## MgMn₄S₆ [R3̄], biaxial ε∥ = -2.4%, (0001) plane
WC results
electronic density of states near the Fermi level (within about 0.4 eV): 0.599 states/eV per atom
spin polarization near the Fermi level: 0.19 %
maximum local spin moment: 2.856 μB